DFT results

1. Ir2VTaO8 (#71), biaxial ε∥ = +1%, (001) plane: PET-OMat-S (machine-learned potential) energy relative to the unstrained cell 3.799 meV/atom, mean in-plane stress, positive in tension 5.276 GPa
2. cubic BaF2 (Fm-3m), -0.8% biaxial strain in the (110) plane: DFT-PBEsol energy relative to the unstrained cell 0.815 meV/atom, mean in-plane stress, positive in tension -0.811 GPa
3. InLuY2Mg2 (#164), biaxial ε∥ = +1.5%, (0001) plane: PET-OMAD-S (machine-learned potential) energy relative to the unstrained cell 4.360 meV/atom, mean in-plane stress, positive in tension 1.786 GPa
4. FeNaS3 (#148), biaxial ε∥ = +2%, (0001) plane: WC energy relative to the unstrained cell 6.169 meV/atom, mean in-plane stress, positive in tension 2.595 GPa